Relaxed structures from a DFT study of these cases:
- the reaction NiCl2* + CO(g) → NiCl2(CO)* at a top Ni atom (originally bonded to 5 O) on bare NiO(100)
- the reaction NiCl2(CO)* + 2 H* (on O) → Ni vacancy holding 2 H + NiCl2(CO)(g) at a top Ni atom (originally bonded to 5 O) on bare NiO(100)
- the reaction Ni* + 2 HCl(g) + CO(g) → Ni vacancy holding 2 H + NiCl2(CO)(g) at a top Ni atom (originally bonded to 5 O) on bare NiO(100)
- the etch reaction NiO(s) + 2 HCl(g) + CO(g) → NiCl2(CO)(g) + H2O(g) of bulk NiO (Fm-3m)
- a top Ni atom (originally bonded to 5 O) carrying 2 Cl (the surface has 2 H on its O atoms) on bare NiO(100)
- a top Ni atom (originally bonded to 5 O) carrying 2 Cl and 1 CO (the surface has 2 H on its O atoms) on bare NiO(100)

They can include metastable forms and reference structures, such as a clean host or a free molecule. Learned potentials proposed many of the starting structures, and made any amorphous part.

A slab (CCl2H2Ni80O81), relaxed in r2SCAN+rVV10 with the first 64 atoms held:
166
Lattice="11.7531 0 0 2.9383 11.7208 0 0 0 27.5" pbc="T T F"
O 0 0.001 6
O 2.938 0.001 6
O 5.876 0.001 6
O 8.815 0.001 6
Ni 1.469 1.471 6.013
Ni 4.407 1.471 6.012
Ni 7.346 1.471 6.012
Ni 10.284 1.471 6.012
O 2.938 2.932 6
O 5.876 2.932 6
O 8.815 2.932 6
O 11.753 2.932 6
Ni 1.469 4.401 6.013
Ni 4.407 4.401 6.013
Ni 7.346 4.401 6.013
Ni 10.284 4.401 6.013
O 2.938 5.862 6
O 5.876 5.862 6
O 8.815 5.862 6
O 11.753 5.862 6
Ni 4.407 7.331 6.013
Ni 7.346 7.331 6.013
Ni 10.284 7.331 6.013
Ni 13.222 7.331 6.013
O 2.938 8.792 6
O 5.877 8.792 6
O 8.815 8.792 6
O 11.753 8.792 6
Ni 4.407 10.261 6.013
Ni 7.346 10.261 6.013
Ni 10.284 10.261 6.013
Ni 13.222 10.261 6.013
Ni 2.938 2.915 8.049
Ni 5.877 2.915 8.049
Ni 8.815 2.915 8.049
Ni 11.753 2.915 8.049
Ni 2.938 5.845 8.049
Ni 5.877 5.845 8.049
Ni 8.815 5.845 8.049
Ni 11.753 5.845 8.049
Ni 2.938 8.775 8.049
Ni 5.877 8.775 8.049
Ni 8.815 8.775 8.049
Ni 11.753 8.775 8.049
Ni 2.938 11.705 8.049
Ni 5.876 11.705 8.049
Ni 8.815 11.705 8.049
Ni 11.753 11.705 8.049
O 1.469 1.448 8.062
O 4.407 1.448 8.061
O 7.346 1.448 8.061
O 10.284 1.448 8.062
O 1.469 4.378 8.062
O 4.407 4.378 8.062
O 7.346 4.378 8.062
O 10.284 4.378 8.062
O 4.407 7.308 8.062
O 7.346 7.308 8.062
O 10.284 7.308 8.062
O 13.222 7.308 8.062
O 4.407 10.238 8.062
O 7.346 10.238 8.062
O 10.284 10.238 8.062
O 13.222 10.238 8.062
Ni 1.472 1.442 10.128
Ni 4.404 1.442 10.126
Ni 7.345 1.44 10.123
Ni 10.286 1.442 10.122
O 2.939 2.908 10.131
O 5.875 2.903 10.124
O 8.817 2.903 10.12
O 11.759 2.909 10.129
Ni 1.474 4.376 10.137
Ni 4.41 4.378 10.132
Ni 7.343 4.375 10.128
Ni 10.287 4.372 10.123
O 2.926 5.832 10.136
O 5.882 5.831 10.132
O 8.818 5.838 10.125
O 11.76 5.842 10.131
Ni 4.406 7.302 10.124
Ni 7.34 7.298 10.131
Ni 10.284 7.303 10.127
Ni 13.228 7.307 10.148
O 5.882 8.778 10.137
O 8.81 8.766 10.131
O 11.755 8.765 10.131
Ni 4.403 10.224 10.149
Ni 7.341 10.228 10.138
Ni 10.281 10.229 10.124
Ni 13.228 10.226 10.136
O 2.942 11.695 10.129
O 5.871 11.691 10.133
O 8.81 11.695 10.128
O 11.755 11.694 10.126
O 2.929 8.776 10.159
O 4.403 7.298 12.113
O 1.467 1.44 12.198
O 4.41 1.436 12.188
O 7.346 1.427 12.188
O 10.281 1.44 12.182
Ni 2.943 2.906 12.212
Ni 5.885 2.898 12.196
Ni 8.816 2.895 12.194
Ni 11.76 2.902 12.201
O 1.492 4.382 12.225
O 4.411 4.365 12.197
O 7.357 4.355 12.179
O 10.289 4.357 12.184
Ni 8.82 5.819 12.194
Ni 11.761 5.829 12.204
Ni 2.977 5.868 12.216
O 7.346 7.293 12.196
O 10.282 7.299 12.193
Ni 5.838 8.717 12.215
Ni 8.805 8.757 12.213
Ni 11.753 8.767 12.201
O 7.326 10.206 12.23
O 10.273 10.234 12.185
O 13.228 10.22 12.211
Ni 2.933 11.689 12.197
Ni 5.876 11.684 12.207
Ni 8.806 11.687 12.199
Ni 11.75 11.689 12.192
Ni 5.857 5.852 12.257
O 13.234 7.302 12.26
Ni 2.969 8.724 12.301
O 4.401 10.211 12.264
O 11.69 0.001 14.213
Ni 1.474 1.435 14.244
Ni 4.409 1.426 14.238
Ni 7.348 1.413 14.238
Ni 10.273 1.434 14.232
O 5.891 2.842 14.245
Ni 4.495 4.303 14.23
Ni 7.387 4.305 14.243
Ni 10.284 4.338 14.235
O 8.854 5.798 14.243
O 11.719 5.791 14.223
Ni 7.386 7.181 14.227
Ni 10.271 7.275 14.24
O 11.717 8.82 14.212
Ni 10.261 10.214 14.234
O 5.896 11.711 14.23
O 11.744 11.678 14.241
O 2.944 2.887 14.26
O 8.823 2.869 14.252
O 11.751 2.883 14.254
Ni 1.42 4.304 14.277
O 2.948 5.683 14.273
O 6.004 5.679 14.269
Ni 13.086 7.314 14.338
O 6.013 8.743 14.274
O 8.816 8.74 14.261
Ni 7.392 10.263 14.285
Ni 13.165 10.271 14.26
Ni 4.379 10.356 14.34
O 8.82 11.68 14.254
O 2.794 8.886 14.382
H 3.375 6.319 14.866
H 5.377 8.312 14.866
Ni 3.311 8.387 16.205
Cl 13.143 7.298 16.697
Cl 4.372 10.312 16.687
C 4.513 7.204 16.863
O 5.231 6.503 17.396

A slab (CCl2H2Ni80O81), relaxed in r2SCAN+rVV10 with the first 64 atoms held:
166
Lattice="11.7531 0 0 2.9383 11.7208 0 0 0 27.5" pbc="T T F"
O 0 0.001 6
O 2.938 0.001 6
O 5.876 0.001 6
O 8.815 0.001 6
Ni 1.469 1.471 6.013
Ni 4.407 1.471 6.012
Ni 7.346 1.471 6.012
Ni 10.284 1.471 6.012
O 2.938 2.932 6
O 5.876 2.932 6
O 8.815 2.932 6
O 11.753 2.932 6
Ni 1.469 4.401 6.013
Ni 4.407 4.401 6.013
Ni 7.346 4.401 6.013
Ni 10.284 4.401 6.013
O 2.938 5.862 6
O 5.876 5.862 6
O 8.815 5.862 6
O 11.753 5.862 6
Ni 4.407 7.331 6.013
Ni 7.346 7.331 6.013
Ni 10.284 7.331 6.013
Ni 13.222 7.331 6.013
O 2.938 8.792 6
O 5.877 8.792 6
O 8.815 8.792 6
O 11.753 8.792 6
Ni 4.407 10.261 6.013
Ni 7.346 10.261 6.013
Ni 10.284 10.261 6.013
Ni 13.222 10.261 6.013
Ni 2.938 2.915 8.049
Ni 5.877 2.915 8.049
Ni 8.815 2.915 8.049
Ni 11.753 2.915 8.049
Ni 2.938 5.845 8.049
Ni 5.877 5.845 8.049
Ni 8.815 5.845 8.049
Ni 11.753 5.845 8.049
Ni 2.938 8.775 8.049
Ni 5.877 8.775 8.049
Ni 8.815 8.775 8.049
Ni 11.753 8.775 8.049
Ni 2.938 11.705 8.049
Ni 5.876 11.705 8.049
Ni 8.815 11.705 8.049
Ni 11.753 11.705 8.049
O 1.469 1.448 8.062
O 4.407 1.448 8.061
O 7.346 1.448 8.061
O 10.284 1.448 8.062
O 1.469 4.378 8.062
O 4.407 4.378 8.062
O 7.346 4.378 8.062
O 10.284 4.378 8.062
O 4.407 7.308 8.062
O 7.346 7.308 8.062
O 10.284 7.308 8.062
O 13.222 7.308 8.062
O 4.407 10.238 8.062
O 7.346 10.238 8.062
O 10.284 10.238 8.062
O 13.222 10.238 8.062
Ni 1.474 1.442 10.128
Ni 4.404 1.441 10.127
Ni 7.343 1.441 10.122
Ni 10.287 1.442 10.122
O 2.938 2.909 10.132
O 5.87 2.903 10.125
O 8.815 2.902 10.12
O 11.759 2.91 10.129
Ni 1.476 4.376 10.139
Ni 4.41 4.38 10.134
Ni 7.343 4.374 10.127
Ni 10.287 4.372 10.123
O 2.929 5.831 10.14
O 5.884 5.831 10.131
O 8.82 5.838 10.124
O 11.763 5.841 10.132
Ni 4.407 7.302 10.126
Ni 7.339 7.298 10.133
Ni 10.283 7.302 10.126
Ni 13.229 7.305 10.146
O 5.88 8.779 10.141
O 8.807 8.766 10.131
O 11.753 8.766 10.13
Ni 4.404 10.225 10.147
Ni 7.339 10.226 10.14
Ni 10.279 10.229 10.123
Ni 13.225 10.229 10.131
O 2.944 11.695 10.129
O 5.875 11.692 10.133
O 8.812 11.693 10.129
O 11.756 11.694 10.123
O 2.925 8.777 10.154
O 4.398 7.302 12.115
O 1.474 1.442 12.195
O 4.414 1.435 12.189
O 7.345 1.427 12.188
O 10.287 1.44 12.182
Ni 2.947 2.907 12.214
Ni 5.885 2.898 12.197
Ni 8.82 2.893 12.193
Ni 11.765 2.904 12.201
O 1.5 4.387 12.229
O 4.41 4.37 12.203
O 7.36 4.35 12.176
O 10.292 4.356 12.183
Ni 8.818 5.817 12.194
Ni 11.763 5.827 12.205
Ni 2.981 5.876 12.228
O 7.34 7.294 12.202
O 10.279 7.293 12.188
Ni 5.83 8.713 12.225
Ni 8.801 8.753 12.215
Ni 11.744 8.76 12.198
O 7.321 10.2 12.234
O 10.271 10.229 12.184
O 13.216 10.23 12.206
Ni 2.939 11.693 12.199
Ni 5.878 11.682 12.209
Ni 8.806 11.684 12.2
Ni 11.744 11.694 12.187
Ni 5.855 5.853 12.26
O 13.234 7.304 12.256
Ni 2.953 8.74 12.277
O 4.398 10.211 12.258
O 11.721 0.007 14.222
Ni 1.483 1.431 14.242
Ni 4.416 1.419 14.238
Ni 7.352 1.411 14.238
Ni 10.283 1.432 14.23
O 5.898 2.842 14.244
O 8.829 2.862 14.249
Ni 4.502 4.309 14.238
Ni 7.398 4.297 14.239
Ni 10.292 4.337 14.234
O 8.854 5.788 14.241
O 11.728 5.791 14.225
Ni 7.378 7.174 14.232
Ni 10.273 7.269 14.238
O 11.704 8.786 14.214
Ni 10.261 10.204 14.23
Ni 13.16 10.275 14.234
O 5.904 11.708 14.232
O 11.754 11.669 14.231
O 2.958 2.883 14.26
O 11.757 2.883 14.253
Ni 1.431 4.299 14.28
O 2.945 5.673 14.313
O 6.022 5.661 14.269
Ni 13.113 7.307 14.331
O 8.816 8.732 14.261
O 6.014 8.753 14.314
Ni 4.393 10.327 14.334
Ni 7.398 10.257 14.289
O 8.83 11.676 14.254
O 2.772 8.9 14.382
H 3.278 6.241 15.023
H 5.458 8.404 15.025
Ni 2.461 9.223 16.287
Cl 13.296 7.198 16.703
Cl 4.476 10.149 16.696
C 13.046 10.405 16.976
O 12.32 11.149 17.436

A slab (CCl2H2Ni80O81, net moment 2 μB), relaxed in r2SCAN+rVV10 with the first 64 atoms held:
166
Lattice="11.7531 0 0 2.9383 11.7208 0 0 0 27.5" pbc="T T F"
O 0 0.001 6
O 2.938 0.001 6
O 5.876 0.001 6
O 8.815 0.001 6
Ni 1.469 1.471 6.013
Ni 4.407 1.471 6.012
Ni 7.346 1.471 6.012
Ni 10.284 1.471 6.012
O 2.938 2.932 6
O 5.876 2.932 6
O 8.815 2.932 6
O 11.753 2.932 6
Ni 1.469 4.401 6.013
Ni 4.407 4.401 6.013
Ni 7.346 4.401 6.013
Ni 10.284 4.401 6.013
O 2.938 5.862 6
O 5.876 5.862 6
O 8.815 5.862 6
O 11.753 5.862 6
Ni 4.407 7.331 6.013
Ni 7.346 7.331 6.013
Ni 10.284 7.331 6.013
Ni 13.222 7.331 6.013
O 2.938 8.792 6
O 5.877 8.792 6
O 8.815 8.792 6
O 11.753 8.792 6
Ni 4.407 10.261 6.013
Ni 7.346 10.261 6.013
Ni 10.284 10.261 6.013
Ni 13.222 10.261 6.013
Ni 2.938 2.915 8.049
Ni 5.877 2.915 8.049
Ni 8.815 2.915 8.049
Ni 11.753 2.915 8.049
Ni 2.938 5.845 8.049
Ni 5.877 5.845 8.049
Ni 8.815 5.845 8.049
Ni 11.753 5.845 8.049
Ni 2.938 8.775 8.049
Ni 5.877 8.775 8.049
Ni 8.815 8.775 8.049
Ni 11.753 8.775 8.049
Ni 2.938 11.705 8.049
Ni 5.876 11.705 8.049
Ni 8.815 11.705 8.049
Ni 11.753 11.705 8.049
O 1.469 1.448 8.062
O 4.407 1.448 8.061
O 7.346 1.448 8.061
O 10.284 1.448 8.062
O 1.469 4.378 8.062
O 4.407 4.378 8.062
O 7.346 4.378 8.062
O 10.284 4.378 8.062
O 4.407 7.308 8.062
O 7.346 7.308 8.062
O 10.284 7.308 8.062
O 13.222 7.308 8.062
O 4.407 10.238 8.062
O 7.346 10.238 8.062
O 10.284 10.238 8.062
O 13.222 10.238 8.062
Ni 1.473 1.441 10.129
Ni 4.403 1.44 10.128
Ni 7.343 1.439 10.119
Ni 10.288 1.44 10.122
O 2.942 2.909 10.134
O 5.871 2.906 10.126
O 8.816 2.907 10.119
O 11.761 2.91 10.131
Ni 1.475 4.378 10.142
Ni 4.405 4.381 10.135
Ni 7.345 4.372 10.117
Ni 10.292 4.373 10.123
O 2.924 5.829 10.146
O 5.889 5.824 10.131
O 8.818 5.836 10.123
O 11.758 5.841 10.137
Ni 4.403 7.301 10.124
Ni 7.341 7.298 10.128
Ni 10.287 7.303 10.132
O 2.93 8.773 10.141
O 5.887 8.776 10.13
O 8.811 8.764 10.133
O 11.75 8.763 10.135
Ni 4.403 10.226 10.138
Ni 7.341 10.226 10.138
Ni 10.281 10.228 10.127
Ni 13.225 10.228 10.141
O 2.941 11.7 10.126
O 5.879 11.696 10.136
O 8.807 11.694 10.13
O 11.75 11.698 10.12
Ni 13.227 7.308 10.151
O 4.406 7.286 12.112
O 1.482 1.443 12.195
O 4.418 1.438 12.208
O 7.332 1.441 12.177
O 10.282 1.453 12.193
Ni 2.946 2.905 12.215
Ni 5.885 2.902 12.191
Ni 8.823 2.891 12.185
Ni 11.764 2.9 12.203
O 1.498 4.382 12.234
O 4.411 4.371 12.213
O 7.359 4.353 12.158
O 10.293 4.36 12.185
Ni 5.856 5.848 12.241
Ni 8.82 5.812 12.186
Ni 11.768 5.836 12.22
Ni 2.972 5.881 12.245
O 7.347 7.281 12.197
O 10.268 7.285 12.207
Ni 5.834 8.712 12.203
Ni 8.803 8.752 12.214
Ni 11.754 8.773 12.216
O 4.416 10.222 12.217
O 7.322 10.201 12.238
O 10.259 10.228 12.195
O 13.215 10.23 12.213
Ni 2.929 11.686 12.196
Ni 5.873 11.676 12.216
Ni 8.806 11.681 12.2
Ni 11.748 11.688 12.182
O 13.228 7.299 12.261
Ni 2.954 8.748 12.259
O 8.759 0.021 14.183
O 11.755 0.036 14.197
Ni 1.473 1.42 14.243
Ni 4.386 1.379 14.241
Ni 7.34 1.41 14.226
Ni 10.278 1.409 14.244
O 8.776 2.942 14.231
O 6.01 2.951 14.237
Ni 4.491 4.293 14.248
Ni 7.404 4.302 14.225
Ni 10.308 4.342 14.236
O 8.767 5.693 14.234
O 11.722 5.813 14.249
Ni 7.389 7.195 14.229
Ni 10.296 7.295 14.25
O 11.674 8.775 14.226
Ni 10.268 10.22 14.249
O 2.982 2.839 14.266
O 11.739 2.884 14.256
Ni 1.429 4.29 14.282
O 2.96 5.592 14.345
O 6.093 5.61 14.252
O 5.942 8.682 14.259
O 8.797 8.723 14.268
O 2.831 8.889 14.274
Ni 7.377 10.237 14.289
Ni 4.332 10.291 14.303
O 5.881 11.655 14.265
O 8.794 11.688 14.258
Ni 13.141 7.377 14.358
Ni 13.138 10.317 14.387
H 5.25 8.175 14.711
H 3.081 6.128 15.152
Ni 3.028 9.265 16.197
Cl 1.921 7.268 16.649
C 4.653 9.735 16.668
Cl 13.06 10.656 16.74
O 5.661 9.984 17.169

A slab (CCl2H2Ni80O81), relaxed in r2SCAN+rVV10 with the first 64 atoms held:
166
Lattice="11.7531 0 0 2.9383 11.7208 0 0 0 27.5" pbc="T T F"
O 0 0.001 6
O 2.938 0.001 6
O 5.876 0.001 6
O 8.815 0.001 6
Ni 1.469 1.471 6.013
Ni 4.407 1.471 6.012
Ni 7.346 1.471 6.012
Ni 10.284 1.471 6.012
O 2.938 2.932 6
O 5.876 2.932 6
O 8.815 2.932 6
O 11.753 2.932 6
Ni 1.469 4.401 6.013
Ni 4.407 4.401 6.013
Ni 7.346 4.401 6.013
Ni 10.284 4.401 6.013
O 2.938 5.862 6
O 5.876 5.862 6
O 8.815 5.862 6
O 11.753 5.862 6
Ni 4.407 7.331 6.013
Ni 7.346 7.331 6.013
Ni 10.284 7.331 6.013
Ni 13.222 7.331 6.013
O 2.938 8.792 6
O 5.877 8.792 6
O 8.815 8.792 6
O 11.753 8.792 6
Ni 4.407 10.261 6.013
Ni 7.346 10.261 6.013
Ni 10.284 10.261 6.013
Ni 13.222 10.261 6.013
Ni 2.938 2.915 8.049
Ni 5.877 2.915 8.049
Ni 8.815 2.915 8.049
Ni 11.753 2.915 8.049
Ni 2.938 5.845 8.049
Ni 5.877 5.845 8.049
Ni 8.815 5.845 8.049
Ni 11.753 5.845 8.049
Ni 2.938 8.775 8.049
Ni 5.877 8.775 8.049
Ni 8.815 8.775 8.049
Ni 11.753 8.775 8.049
Ni 2.938 11.705 8.049
Ni 5.876 11.705 8.049
Ni 8.815 11.705 8.049
Ni 11.753 11.705 8.049
O 1.469 1.448 8.062
O 4.407 1.448 8.061
O 7.346 1.448 8.061
O 10.284 1.448 8.062
O 1.469 4.378 8.062
O 4.407 4.378 8.062
O 7.346 4.378 8.062
O 10.284 4.378 8.062
O 4.407 7.308 8.062
O 7.346 7.308 8.062
O 10.284 7.308 8.062
O 13.222 7.308 8.062
O 4.407 10.238 8.062
O 7.346 10.238 8.062
O 10.284 10.238 8.062
O 13.222 10.238 8.062
Ni 1.473 1.438 10.135
Ni 4.403 1.443 10.136
Ni 7.342 1.445 10.129
Ni 10.289 1.438 10.128
O 2.943 2.907 10.137
O 5.871 2.91 10.141
O 8.814 2.906 10.129
O 11.756 2.903 10.129
Ni 1.474 4.372 10.132
Ni 4.406 4.375 10.147
Ni 7.342 4.371 10.137
Ni 10.285 4.366 10.122
O 2.933 5.824 10.131
O 5.887 5.824 10.139
O 8.814 5.835 10.128
O 11.75 5.834 10.119
Ni 4.407 7.3 10.117
Ni 7.343 7.301 10.131
Ni 10.283 7.302 10.121
Ni 13.225 7.302 10.115
O 2.934 8.778 10.135
O 5.886 8.778 10.142
O 8.812 8.768 10.128
O 11.75 8.771 10.118
Ni 4.408 10.227 10.149
Ni 7.341 10.233 10.139
Ni 10.282 10.238 10.121
Ni 13.228 10.231 10.133
O 2.945 11.694 10.136
O 5.874 11.693 10.142
O 8.811 11.7 10.131
O 11.754 11.701 10.127
O 4.422 7.288 12.102
O 1.471 1.429 12.206
O 4.403 1.436 12.209
O 7.345 1.445 12.198
O 10.29 1.432 12.195
Ni 2.938 2.904 12.219
Ni 5.869 2.913 12.229
Ni 8.819 2.892 12.201
Ni 11.762 2.889 12.206
O 1.476 4.372 12.199
O 7.339 4.382 12.217
O 10.287 4.351 12.187
Ni 8.823 5.818 12.199
Ni 11.748 5.813 12.184
Ni 2.964 5.867 12.231
Ni 5.842 5.86 12.227
O 7.344 7.295 12.201
O 10.285 7.297 12.18
O 13.198 7.295 12.151
Ni 2.967 8.706 12.235
Ni 5.845 8.722 12.226
Ni 8.822 8.771 12.197
Ni 11.746 8.776 12.183
O 7.339 10.212 12.222
O 10.283 10.244 12.185
O 13.226 10.219 12.2
Ni 2.944 11.674 12.22
Ni 5.872 11.676 12.236
Ni 8.813 11.702 12.203
Ni 11.759 11.695 12.202
O 4.408 4.381 12.264
O 4.413 10.204 12.266
Ni 13.106 7.277 14.146
Ni 7.349 1.423 14.249
Ni 10.296 1.405 14.247
Ni 1.448 4.332 14.248
Ni 10.31 4.322 14.238
O 2.834 5.83 14.241
O 8.892 5.794 14.248
O 11.732 5.799 14.239
Ni 7.532 7.279 14.223
Ni 10.31 7.278 14.232
O 8.89 8.771 14.247
O 11.727 8.76 14.238
Ni 10.305 10.231 14.237
Ni 1.472 1.405 14.258
Ni 4.401 1.441 14.26
O 2.919 2.881 14.262
O 5.87 2.892 14.27
O 8.842 2.857 14.255
O 11.759 2.871 14.257
Ni 7.431 4.266 14.263
Ni 4.34 4.35 14.345
O 6.146 5.792 14.326
O 2.825 8.751 14.259
O 6.147 8.772 14.324
Ni 13.196 10.221 14.25
Ni 7.431 10.296 14.272
O 5.873 11.679 14.278
O 8.836 11.712 14.257
O 11.754 11.686 14.254
O 14.678 11.678 14.262
Ni 4.343 10.212 14.353
H 5.704 5.931 15.19
H 5.703 8.631 15.188
Ni 3.371 7.273 15.564
Cl 4.401 5.411 16.654
C 1.886 7.286 16.732
Cl 4.417 9.128 16.661
O 12.837 7.301 17.528

A slab (CCl2H2Ni80O81, net moment 2 μB), relaxed in r2SCAN+rVV10 with the first 64 atoms held:
166
Lattice="11.7531 0 0 2.9383 11.7208 0 0 0 27.5" pbc="T T F"
O 0 0.001 6
O 2.938 0.001 6
O 5.876 0.001 6
O 8.815 0.001 6
Ni 1.469 1.471 6.013
Ni 4.407 1.471 6.012
Ni 7.346 1.471 6.012
Ni 10.284 1.471 6.012
O 2.938 2.932 6
O 5.876 2.932 6
O 8.815 2.932 6
O 11.753 2.932 6
Ni 1.469 4.401 6.013
Ni 4.407 4.401 6.013
Ni 7.346 4.401 6.013
Ni 10.284 4.401 6.013
O 2.938 5.862 6
O 5.876 5.862 6
O 8.815 5.862 6
O 11.753 5.862 6
Ni 4.407 7.331 6.013
Ni 7.346 7.331 6.013
Ni 10.284 7.331 6.013
Ni 13.222 7.331 6.013
O 2.938 8.792 6
O 5.877 8.792 6
O 8.815 8.792 6
O 11.753 8.792 6
Ni 4.407 10.261 6.013
Ni 7.346 10.261 6.013
Ni 10.284 10.261 6.013
Ni 13.222 10.261 6.013
Ni 2.938 2.915 8.049
Ni 5.877 2.915 8.049
Ni 8.815 2.915 8.049
Ni 11.753 2.915 8.049
Ni 2.938 5.845 8.049
Ni 5.877 5.845 8.049
Ni 8.815 5.845 8.049
Ni 11.753 5.845 8.049
Ni 2.938 8.775 8.049
Ni 5.877 8.775 8.049
Ni 8.815 8.775 8.049
Ni 11.753 8.775 8.049
Ni 2.938 11.705 8.049
Ni 5.876 11.705 8.049
Ni 8.815 11.705 8.049
Ni 11.753 11.705 8.049
O 1.469 1.448 8.062
O 4.407 1.448 8.061
O 7.346 1.448 8.061
O 10.284 1.448 8.062
O 1.469 4.378 8.062
O 4.407 4.378 8.062
O 7.346 4.378 8.062
O 10.284 4.378 8.062
O 4.407 7.308 8.062
O 7.346 7.308 8.062
O 10.284 7.308 8.062
O 13.222 7.308 8.062
O 4.407 10.238 8.062
O 7.346 10.238 8.062
O 10.284 10.238 8.062
O 13.222 10.238 8.062
Ni 1.471 1.442 10.129
Ni 4.404 1.442 10.127
Ni 7.345 1.439 10.124
Ni 10.286 1.442 10.125
O 2.939 2.909 10.13
O 5.874 2.902 10.124
O 8.816 2.902 10.122
O 11.757 2.908 10.13
Ni 1.475 4.376 10.137
Ni 4.411 4.378 10.133
Ni 7.343 4.374 10.129
Ni 10.287 4.372 10.123
O 2.926 5.835 10.136
O 5.883 5.831 10.132
O 8.819 5.837 10.124
O 11.762 5.842 10.132
Ni 4.408 7.3 10.123
Ni 7.339 7.296 10.132
Ni 10.283 7.304 10.128
Ni 13.226 7.306 10.144
O 5.879 8.78 10.137
O 8.809 8.764 10.131
O 11.758 8.764 10.132
Ni 4.404 10.227 10.145
Ni 7.341 10.228 10.138
Ni 10.281 10.229 10.126
Ni 13.225 10.23 10.142
O 2.944 11.692 10.134
O 5.871 11.69 10.136
O 8.811 11.693 10.13
O 11.758 11.692 10.131
O 2.927 8.781 10.155
O 4.393 7.305 12.117
O 1.47 1.441 12.196
O 4.407 1.434 12.188
O 7.346 1.425 12.188
O 10.28 1.438 12.185
Ni 2.944 2.906 12.213
Ni 5.886 2.896 12.197
Ni 8.817 2.893 12.197
Ni 11.76 2.903 12.201
O 1.496 4.387 12.225
O 4.413 4.366 12.2
O 7.359 4.353 12.181
O 10.293 4.358 12.181
Ni 8.818 5.818 12.196
Ni 11.762 5.83 12.204
Ni 2.981 5.867 12.218
O 7.345 7.292 12.197
O 10.283 7.296 12.189
Ni 2.962 8.727 12.247
Ni 5.836 8.712 12.216
Ni 8.802 8.755 12.212
Ni 11.747 8.767 12.207
O 7.32 10.206 12.229
O 10.274 10.232 12.187
O 13.245 10.205 12.242
Ni 2.932 11.692 12.208
Ni 5.874 11.682 12.206
Ni 8.806 11.685 12.2
Ni 11.753 11.684 12.201
Ni 5.857 5.852 12.26
O 13.247 7.316 12.261
O 4.385 10.197 12.264
O 11.724 0.025 14.23
Ni 1.474 1.434 14.243
Ni 4.411 1.424 14.235
Ni 7.349 1.411 14.239
Ni 10.277 1.434 14.237
O 5.889 2.833 14.248
Ni 4.499 4.309 14.234
Ni 7.386 4.306 14.244
Ni 10.285 4.34 14.233
O 8.861 5.804 14.246
O 11.733 5.789 14.223
Ni 7.38 7.182 14.232
Ni 10.269 7.279 14.24
O 11.685 8.778 14.226
Ni 10.26 10.207 14.234
O 5.902 11.704 14.228
O 11.732 11.689 14.246
O 2.943 2.89 14.262
O 8.83 2.868 14.253
O 11.751 2.89 14.253
Ni 1.429 4.302 14.274
O 2.948 5.716 14.283
O 6.003 5.686 14.277
Ni 13.103 7.315 14.314
O 5.965 8.738 14.278
O 8.793 8.741 14.261
Ni 4.377 10.332 14.32
Ni 7.388 10.256 14.28
Ni 13.159 10.273 14.299
O 8.818 11.677 14.254
O 2.801 8.881 14.661
H 5.337 8.253 14.833
H 3.405 6.342 14.861
Ni 2.844 8.838 16.532
Cl 13.123 7.245 16.654
Cl 4.434 10.314 16.656
C 2.843 8.832 18.279
O 2.841 8.83 19.413
